First-principles data

TiNb5Mo6 (No. 71), neutral niobium on the molybdenum site (NbMo) (next to 6 Nb and 2 Ti), 24-atom supercell, referenced to the pure elements
functional: DFT (PBEsol)
formation energy: 0.32 eV

Y6ZnTe2 (P-62m), neutral Y vacancy (11-fold site), 27-atom cell, from the pure elements
functional: PET-OMat-S (machine-learned potential)
formation energy: 1.53 eV

Au3Ag (No. 65), neutral silver-site vacancy (VAg), 32-atom host supercell, Au-rich regime
functional: MACE-MPA-0 (machine-learned potential)
formation energy: 0.43 eV

NbMo7 (No. 166), neutral boron at an interstitial site (B_i), 32-atom host supercell, Nb-rich regime
functional: PET-OMAD-S (machine-learned potential)
formation energy: 1.38 eV

ordered AlP0.25As0.75 (No. 160), neutral aluminum-site vacancy (VAl) (site 1 of 4), 32-atom supercell, referenced to the pure elements
functional: DFT (PBEsol)
remark: doubtful
formation energy: 4.57 eV

TiMoC (No. 160), neutral titanium-site vacancy (VTi) (site 1 of 2), 24-atom supercell, referenced to the pure elements
functional: hybrid DFT (HSE06)
remark: doubtful: it includes the strain energy of another functional's geometry
formation energy: 4.35 eV

Sr2PdNi3As4 (No. 115), neutral native arsenic interstitial (As_i), 30-atom supercell, referenced to the pure elements
functional: DFT (r2SCAN)
formation energy: 1.80 eV

SnSSe (No. 186), neutral tin on the selenium site (SnSe), 24-atom supercell, referenced to the pure elements
functional: DFT (LDA)
remark: doubtful: a label or description may not fit the structure that was computed
formation energy: 0.69 eV

Sc2AuGa3 (No. 156), neutral gold-site vacancy (VAu), 36-atom supercell, referenced to the pure elements
functional: DFT (r2SCAN)
formation energy: 2.53 eV

Ni3CuAl4 (No. 229), neutral copper on the aluminum site (CuAl), 32-atom supercell, referenced to the pure elements
functional: r2SCAN+rVV10
formation energy: 0.97 eV

Sc4VRu5 (P4/mmm), neutral Ru vacancy (site 1 of 3), 40-atom cell, from the pure elements
functional: DFT (r2SCAN)
formation energy: 0.99 eV

Mg5Zn2In (No. 69), neutral native magnesium interstitial (Mg_i), 32-atom supercell, referenced to the pure elements
functional: DFT (LDA)
remark: doubtful: it includes the strain energy of another functional's geometry
formation energy: 0.68 eV